crystal, space group, system, method, remark, result
Pd₃ScIn₂, "P4/mmm, tetragonal", -, vdW-DF-C09, -, volume 17.5 Å³ per atom
trigonal selenium, "P3₁21, trigonal", +1.5% [0001]/[11̄00] shear strain, rev-vdW-DF2, doubtful: it relaxed to a cell whose proportions differ from the given one's by over 8%, energy relative to the unstrained cell 0.608 meV/atom; shear stress 0.524 GPa
MnFe2PtNi2, P4mm, -, PBEsol+SOC, doubtful, "density of states within about 0.4 eV of the Fermi level 0.971 states/eV per atom; largest spin moment on one atom 3.158 μB; largest orbital moment on one atom, in size 0.064 μB"
CuZn₂Au₉, "Cmmm, orthorhombic", -, r²SCAN, -, density of states within about 0.4 eV of the Fermi level 0.278 states/eV per atom
SbAl7As8, Pmm2, -, r²SCAN, -, volume 24.1 Å³ per atom
Au₃Nb₅, "P4/mmm, tetragonal", -, HSE06, -, density of states within about 0.2 eV of the Fermi level 0.459 states/eV per atom; elastic constant C11 294.4 GPa; elastic constant C12 123.0 GPa; elastic constant C13 142.7 GPa; elastic constant C33 304.8 GPa; elastic constant C44 81.03 GPa
GaNi₂Fe, "P4/mmm, tetragonal", external pressure of 7.5 GPa, HSE06, -, density of states within about 0.2 eV of the Fermi level 0.224 states/eV per atom; spin polarisation near the Fermi level 10.75 %; largest spin moment on one atom 3.163 μB
C₁₂H₈N₄O₂, "C2/m, monoclinic", -, HSE06+D3(BJ), -, energy of formation -0.01 eV per atom